Calculated properties

Formula; System; Functional; Remark; Transition-state energy relative to the separated reactants [eV]; E_a from the adsorbed state [eV]; ΔE, separated reactants → adsorbed products [eV]; Reaction energy to the fully separated products, referenced to the separated reactants [eV]
amorphous SiO2 with 4.1 OH per nm²; "reaction O-[C6H15Si]* + MoCl5 → O-MoCl4* + [C6H15Si]Cl at a full inhibitor layer of butyl(dimethylamino)dimethylsilane (bound by SiMe2(nBu)(NMe2) + H* → SiC6H15* + C2H7N; 2.1 per nm²), less one molecule per cell,, 1.45 nm² cell"; rev-vdW-DF2//r2SCAN+rVV10; "not checked against measurements; one patch of a glass that a learned potential made; the slab has a lower form"; 1.43; 2.05; 0.14; 0.21